CBr₄ (I4̄2m), at 2 GPa
functional: rVV10
hole effective mass (harmonic mean over directions): 1.031 m_e

Hf5C4O (R-3m), -2% uniaxial strain along [11-20]
functional: HSE12
computed band gap E_g: 0.00 eV